Simulation summary

formula	system	functional	Wiberg index of the iron–carboxyl oxygen bond	WBI(Fe–N_amine)	Fe–OH₂ bond order (Wiberg)
[Fe(C2H4NO2)2(H2O)2]⁺ cation in water	octahedral, sextet, ligand bound by 2 amine N and 2 carboxyl O; ligand, in any protonation state: glycinate	ωB97M-V/SMD//B3LYP-D4 with no outer waters	0.37	0.26	0.20